First-principles data

unsupported (101) nanosheet comprising 8 cationic layers of orthorhombic Pca21-ZrO2, polar axis ∥ c, 1 O_ads (peroxide)/37 Å² on each face by r2SCAN+rVV10 (remark: not checked against measurements; only metastable; rough) -> ΔE(S→T) 3.4 eV